Computed values

r²SCAN predicts that tetragonal MgKP [P4/nmm] has a magnetization M of 0.0 μB/atom.

r²SCAN gives triclinic ReSn11Sr3KO16 [P1] a magnetization M of 0.0 μB/atom.

r2SCAN+U predicts that CrV2O5 [Cc] has a magnetization M of 0.8 μB/atom.

r²SCAN predicts that α-UCdO4 has a magnetization M of 0.0 μB/atom.

r2SCAN+U gives tetragonal V2BiGdO8 [I-4m2] (remark: the magnetic order is undecided) a magnetization M of 0.6 μB/atom.

r2SCAN+rVV10 gives orthorhombic Cd3MgTe4 [Amm2] a magnetization M of 0.0 μB/atom.

r²SCAN gives BaMg2 [P63/mmc] a magnetization M of 0.0 μB/atom.

r2SCANh predicts that monoclinic Zn24Hg7PbS32 [Cm] has a magnetization M of 0.0 μB/atom.

r²SCAN gives tetragonal CuPt2Ti [I4/mmm] a magnetization M of 0.0 μB/atom.

r²SCAN predicts that rhombohedral Zr2ScN2 [R-3m] has a magnetization M of 0.1 μB/atom.

r²SCAN gives monoclinic Mo4Nd2LiRbO16 [C2/c] (remark: 4f moments left out) a magnetization M of 0.0 μB/atom.

HSE06+D3 predicts that monoclinic MgCu2GeTe3S [Cm] has a magnetization M of 0.0 μB/atom.